Within rev-vdW-DF2, solid Sn(C10H21N2)(hmds) (C10H21N2 has SMILES CC(C)(C)N=CC[N-]C(C)(C)C) (disordered molecular crystal modeled as ordered, space group P-1, 2 formula units in the primitive cell) is found to have a d$_{avg}$(Sn–N) of 2.230 Å, a min. intermol. H-H dist. of 2.11 Å, a shortest C···H contact between neighbouring molecules of 2.80 Å, a min. intermol. C-C dist. of 3.57 Å and a shortest Sn···C contact between neighbouring molecules of 4.26 Å.

Within rev-vdW-DF2, solid Sn(iPr-amd)2 (molecular crystal, space group 61 (Pbca), unit cell of 8 formula units) is found to have a d$_{avg}$(Sn–N) of 2.324 Å, a min. intermol. H-H dist. of 2.12 Å, a shortest C···H contact between neighbouring molecules of 2.79 Å, a min. intermol. C-C dist. of 3.40 Å and a shortest Sn···C contact between neighbouring molecules of 3.99 Å.